First-principles data

| Compound | Case | Method | Remark | Ea,rev (from separately adsorbed products) [eV] |
|---|---|---|---|---|
| Si2H6(ads) → 2 SiH3(ads) on Mo(110) with 10.7 preadsorbed O atoms per nm² | slab area 1.12 × 10⁻¹⁴ cm² per cell | rev-vdW-DF2 | this method missed its lab check on clean surfaces' barriers; the layer rearranges into a higher form than its reference, and a lower one may exist; an adsorbed state may be short-lived; the layer has a lower arrangement that the search missed | 2.11 |
| reaction RuF* → Ru* + F* on Ru(0001) precovered with 9.8 NH per nm² | slab area 1.02 × 10⁻¹⁴ cm² per cell | r2SCAN+rVV10//rev-vdW-DF2 | the same calculation in rev-vdW-DF2 missed its lab check on clean surfaces' barriers; the layer rearranges into a higher form than its reference, and a lower one may exist; the barrier may be too high, as the path starts above the reactants' lowest state | 0.70 |